Calculated properties

We ran DFT-PBEsol on Mo at the coincidence interface of Rh(111) with Ta-terminated WC-type TaN(0001) (one solute atom per 1.00 nm², matched at 16:13 surface cells, rotated by 13.9°, TaN strained by 1.5% and 1.5%) (remark: the same calculation in r2SCAN missed its lab check; an idealized interface, with no sites tried inside the TaN; the conductor would break within itself first) and found that its Δ(2γ_int) per solute atom in the Rice-Wang model, solute on the TaN fracture surface (negative = embrittling) is 1.99 eV.
When 3C-SiC (F-43m) with V on 1.56% of the Si sites (7.6×10²⁰ cm⁻³) (periodic array of neutral dopants, at the undoped r2SCAN lattice, site symmetry -42m, no spin-orbit coupling) is calculated with TASK on r2SCAN geometries (remark: not checked against measurements; another form is close in energy, and other methods may prefer it; other states lie between the host-like edges), the calculated ΔE_g on doping (host-like band edges) is 0.045 eV.
We ran RPBE//rev-vdW-DF2 on the reaction Ir(C2H4)2(Cp)* → Ir(C2H4)2* + (Cp)* on Ir(111) precovered with 7.4 O per nm² (1.61 nm² cell) (remark: the barrier may be far too high, as the path may not begin at the reactant's lowest pose; any barrier to entering the layer is left out; DFT didn't follow the whole path) and found that its TS energy vs. gas-phase reactant is 1.86 eV.
We ran a mean-field microkinetic model on r2SCAN+rVV10//rev-vdW-DF2 (worse than guessing on published processes) on thermal ALD of RuSi on Ru/Si-terminated CsCl-type RuSi(110) from Ru(acac)2(CO)2, then SiH3N(CH3)2 (doses: 10 Pa for 2 s then 100 Pa for 10 s, with 5 s purges, acac: acetylacetonate) (remark: this model missed its lab check; the model has no sink for the precursor's carbon, so any that stays limits growth; saturation is unsure, as dense layers rebuild the surface; no growth of RuSi, with solid SiO2 favoured; that may be false, as this functional puts deposition too far uphill) and found that its net Si growth per cycle at 400 °C is 0.0054 atoms/nm².
We ran LAK on r2SCAN geometries on an O atom (bonded to 4 Zn; 2.85 Å from the defect) at an O vacancy holding two H (charge +2; as one H on metal and a hydroxyl; the missing O was bonded to 2 In and 2 Zn; nearest metals Zn at 1.9 Å, Zn at 1.9 Å, In at 2.6 Å, In at 2.9 Å and Zn at 3.3 Å) in amorphous In-Zn oxide (In:Zn = 1:5) (remark: such values missed their lab check; a learned potential made the glass; the sign means little, as η is near 1) and found that its ¹⁷O C_Q is 2.44 MHz.
We ran r2SCAN+rVV10 on the reaction W-O + HBr → W-Br + H-O of one molecule with one W-O bond in amorphous WO3 (at one 1.7 Å bond picked for a low transition state, with the attacked W bonded to 5 O, and the leaving O to 1 W) (remark: this method missed its lab check on reaction energies; a learned potential made the glass; other bonds change too; its cells are open ones, with large voids; the search is unsure in glasses with a metal; the attacked bond doesn't fully break) and found that its energy of the product minus that of the free molecule plus the empty glass is -1.15 eV.
When Bi on Si's site next to C on Si's site in diamond cubic Si [Fd-3m] (charge 0, spin 1/2, about C3v symmetry, nucleus: C with 3 Si at 1.93 Å and 1 Bi at 2.60 Å, part of the defect and with the most spin) is calculated with DFT-HSE06, the principal ¹³C hyperfine coupling constant of smallest magnitude is 94.4 MHz, the principal ¹³C hyperfine coupling constant of intermediate magnitude is 94.4 MHz, the principal ¹³C hyperfine coupling constant of largest magnitude is 177 MHz and the part of the ¹³C hyperfine constant a_iso due to core-electron spin polarization is -31.7 MHz.
We ran DFT-r2SCAN on a Ga atom (bonded to 4 O; 3.59 Å from the defect) at an O vacancy holding one H (charge +1; as H on metal; the missing O was bonded to 1 In, 1 Ga and 1 Zn; nearest metals Zn at 2.0 Å, Ga at 2.0 Å, In at 2.9 Å, Ga at 3.1 Å and Ga at 3.2 Å) in amorphous In-Ga-Zn oxide (In:Ga:Zn = 1:2:1) (remark: such values missed their lab check; a learned potential made the glass) and found that its C_Q (e²qQ/h) of ⁷¹Ga is 9.1 MHz and its η (EFG) is 0.69.
When an O atom (bonded to 3 Ga; 3.80 Å from the defect) at an O vacancy (charge 0; the missing O was bonded to 1 In and 2 Ga; nearest metals Ga at 1.6 Å, Ga at 2.1 Å, In at 2.2 Å, Ga at 3.0 Å and Ga at 3.3 Å) in In-Ga-O in the amorphous phase (In:Ga at. ratio 1:5) is calculated with DFT-r2SCAN (remark: not checked against measurements; a learned potential made the glass; with the core hole its sign may differ), the initial-state O 1s core-level binding energy shift relative to the O average in the defect-free film is 0.09 eV and the change in the atom's initial-state O 1s binding energy on introducing the defect is 0.21 eV.
When the Pt interstitial in silicon carbodiimide nitride (Si2CN4) [Aea2] is calculated with DD-RSH-CAM (remark: a lower state may be missing; a charge may not be stable; a further charge may be stable; the carriers may be the host's own; this method missed its lab check), the maximum stable charge state is 3 e.
When the reaction HI* → H* + I* on Ru(0001) precovered with 11.8 F per nm² (1.02 nm² cell) is calculated with rev-vdW-DF2 (remark: this method missed its lab check on clean surfaces' barriers), the activation energy from the adsorbed reactant is 0.56 eV and the reverse activation barrier from the separately adsorbed products is 1.46 eV.
We ran DD-RSH-CAM on B substituting for Bi in paraguanajuatite (bismuth triselenide) (remark: a further charge may be stable; this method missed its lab check) and found that its only thermodynamically stable charge state is 0.00 e.
We ran DFT-HSE06 on an O atom (bonded to 2 Si at 1.62 Å with an angle of 132°; 3.2 Å from the defect's centre; 3.0 Å into the amorphous SiO2 from the interface) at a Si dangling bond (backed by three Si, a model of the Pb1 centre) with added CH3 (charge 0; 0.5 Å into the amorphous SiO2 from the interface) in a stack of (001)Si/SiO2 structure (remark: one small model of the interface) and found that its ground-state intrinsic atomic orbital charge q_IAO of O is -0.93 e.
We ran r2SCAN+rVV10 on the reaction O(surface) + 2 HF(g) → 2 F(surface) + H2O(g) on SiO2(101) (α-cristobalite, starting termination 4.9 F/nm², then O → 2 F at 2.5 sites/nm²) (1.63 nm² cell) (remark: not checked against measurements) and found that its mean energy of reaction for raising the coverage from 1.8 per nm² to this value is -0.98 eV.
We ran HSE06 on r2SCAN geometries on an O atom (bonded to 4 Zn; 3.32 Å from the defect) at interstitial H (charge -1; as a hydroxyl; nearest metals Zn at 2.3 Å, Zn at 2.3 Å, Zn at 2.4 Å, Zn at 2.6 Å and Zn at 2.9 Å) in Ga-Zn-O in the amorphous phase (Ga:Zn at. ratio 1:5) (remark: such values missed their lab check; a learned potential made the glass; it may ionize in a larger cell; metals trap two of the electrons, and in HSE06 such forms are almost never as stable as charge +1; includes a lasting rearrangement of the glass) and found that its ¹⁷O C_Q is 1.81 MHz.
When solid Ni(tmeda)(acac)2 (molecular crystal, space group Pc, 2 formula units per primitive cell) is calculated with rev-vdW-DF2, the lowest optical phonon frequency ω_opt(Γ) is 32 cm⁻¹.
We ran DFT-HSE06 on an Y–vacancy defect pair (Y_La–V_O) in A-lanthanum(III) oxide (charge -1, spin 1/2, on the O site with 6 La at a mean 2.73 Å, about C1 symmetry, nucleus: La with 7 O at 2.36 to 2.84 Å, with the most spin) (remark: this charge is never the stable one; the defect's images may have set the spin's place; the isotropic part lacks core polarization) and found that its ¹³⁹La A-tensor principal component (smallest in magnitude) is 0.76 MHz, its ¹³⁹La A-tensor principal component (intermediate in magnitude) is -12.0 MHz and its largest-magnitude principal value of the ¹³⁹La hyperfine tensor is -14.3 MHz.
When the zinc-containing Σ = 13 (510)[001] symmetrical tilt boundary in body-centred cubic Mo (substituting for Mo, 1.32 solute atoms per nm²) is calculated with DFT-r2SCAN, the closest Zn-Mo approach is 2.55 Å, the Bader charge of the Zn solute is -0.34 e and the grain boundary expansion relative to the clean boundary, measured along the boundary normal is -0.04 Å.
We ran DFT-PBEsol on random substitution of titanium by cobalt in titanium disilicide (TiSi2) [Fddd] (2.9 per 100 lattice sites, or 9% of the Ti sites) and found that its mass density is 4.27 g cm⁻³ and its volume change relative to the perfect crystal with the same number of lattice sites (uncertainty at least 0.5 percentage points) is -1.3 %.
We ran r2SCAN with semicore states on an O atom (bonded to 3 In and 1 Ga at 2.03 to 2.18 Å) in amorphous In-Ga oxide (In:Ga = 2:1) (defect-free, quenched sample 5) (remark: such values missed their lab check; a learned potential made the glass) and found that its ¹⁷O C_Q is -2.00 MHz.
We ran LDA on r2SCAN+rVV10 geometries on an isolated slab with 6 metal-atom layers built from bulk P21/c Hf0.5Zr0.5O2 in the (-111) orientation (Hf and Zr in alternate planes, with 2 H2O taken up on each face, doped with 1 Sr for Hf and 1 O vacancy per 44 Å² cell, dopants in the middle layers) (remark: not checked against measurements) and found that its dopant solution energy (rocksalt SrO consumed, monoclinic HfO2 formed) is 1.521 eV per Sr.
We ran binary-encounter-Bethe (BEB) theory on G0W0 levels//ωB97X-D3(BJ) on gaseous TaF4(NiPr2) (name: (diisopropylamido)tetrafluorotantalum) (remark: not checked against measurements) and found that its total electron-impact ionization cross section at 10 eV is 0.0183 Å², its total electron-impact ionization cross section at 12 eV is 0.233 Å², its total electron-impact ionization cross section at 15 eV is 1.55 Å², its total electron-impact ionization cross section at 20 eV is 6.91 Å², its total electron-impact ionization cross section at 30 eV is 15.7 Å² and its total electron-impact ionization cross section at 50 eV is 23.9 Å².
When Hf on Al's site next to S on N's site in wurtzite AlN [P63mc] (charge 0, spin 1, about C3v symmetry, nucleus: Al with 3 N at 1.85 to 1.87 Å and 1 S at 2.19 Å, 3.76 Å from the atom with the most spin, mean of 3 alike) is calculated with PBEsol on HSE06 geometries, the ²⁷Al C_Q is 8.91 MHz and the ∫(ρ↑ − ρ↓) dV over the atom's Voronoi cell is 0.034 electrons.
We ran r2SCAN+rVV10 on the band of the bend of GeH bonded to three Ge (10 modes per cell) at the reacting site before the step Ge-H* + Hf(NMe2)4 → Ge-Hf(NMe2)3* + HNMe2 on hydrogen-terminated germanium (111) with one hydrogen atom on every surface atom (1.2 nm² cell) (remark: not checked against measurements) and found that its infrared intensity per cell for polarization perpendicular to the surface is 0.0 km/mol.
When aluminium phosphide (AlP) [F-43m] (in shear on (111) along [1-10], other stresses relaxed) is calculated with DFT-PBEsol, the Cauchy shear stress at 21% shear strain is 5.97 GPa, the Cauchy shear stress at 24.5% shear strain is 6.39 GPa, the Cauchy shear stress at 28% shear strain is 6.55 GPa, the Cauchy shear stress at 31.5% shear strain is 6.48 GPa and the Cauchy shear stress at 35% shear strain is 6.15 GPa.
We ran rev-vdW-DF2 on subsurface P interstitial in Pd(111) (1.7 P atoms/nm², most stable site up to 2.15 Å deep) and found that its largest host-lattice atomic displacement u_max is 0.80 Å and its host-lattice strain energy is 1.60 eV.
We ran DFT (LDA) on tetragonal (P42/nmc) HfO2 with Sc on 12.5% of the cation sites and compensating vacancies on 3.12% of the O sites (clamped to the polar phase's (111) plane at -2% biaxial strain, in its own lowest orientation, one quasi-random Hf28Sc4O62 cell) (remark: the same calculation in r2SCAN+rVV10 missed its lab check; the tetragonal cell is distorted, and is tetragonal only on average) and found that its energy relative to the polar orthorhombic Pca2_1 film is -17.9 meV per formula unit.
We ran PBEsol on r2SCAN+rVV10 geometries on an unsupported 12-cation-layer slab model of the (10-10) surface of α-Al2O3 (corundum, R-3c) (indexed on a 4.8 × 4.8 × 13.0 Å cell, with 2 × (O replaced by 2 F) on each face per 62 Å² cell) (remark: not checked against measurements) and found that its magnitude of the vacuum-level step across the film is 0.00 eV.
When a substitutional Ir atom in bcc elemental iron [Im-3m] is calculated with DFT-PBEsol, the on-site magnetic moment of the solute is 0.5 μ_B and the defect-induced magnetic moment change ΔM is -0.3 μ_B.
We ran PBE0-D3(BJ)/SMD//B3LYP-D4 on the aqueous oxidation of the Si-Si bond of SiH2(OH)-SiH3 (a silicon cluster model) by H2O2 with F⁻ (3 further explicit waters, etchant at 1 mol/L, its parts already together, multistep oxidation) (remark: this method missed its lab check; the vibrations don't confirm a saddle) and found that its free energy of TS1 (Si–O formation with H transfer) relative to the isolated reactants at 25 °C is 53.0 kJ/mol.
When the reaction SiCl* → Cl* + Si* on Si-terminated NbSi2(10-12) precovered with 3.9 N per nm² (1.53 nm² cell) is calculated with harmonic transition-state theory on r2SCAN+rVV10//rev-vdW-DF2 (remark: the same calculation in rev-vdW-DF2 missed its lab check on clean surfaces' barriers; the surface itself rearranges; the layer rearranges into a lower form than its reference; the layer has a lower arrangement that the search missed; the search may have missed a lower arrangement of the layer), the log10 of the reverse rate constant in s⁻¹ at 300 °C, per site at unit coverages is 8.3.
We ran transition-state theory on r2SCAN+rVV10 with PBEsol's prefactor on a single Pt adatom at a B step (with a triangular microfacet) of Hf(0001) (remark: this method missed its lab check on barriers; the slab's magnetism may be an artefact; the prefactor is assumed, and may be tenfold off) and found that its rate constant k(25 °C) per path for descent of the step by the exchange mechanism is 0.41 s⁻¹, its rate constant k(100 °C) per path for descent of the step by the exchange mechanism is 150 s⁻¹, its rate constant k(250 °C) per path for descent of the step by the exchange mechanism is 120000 s⁻¹ and its rate constant k(400 °C) per path for descent of the step by the exchange mechanism is 4.8e+06 s⁻¹.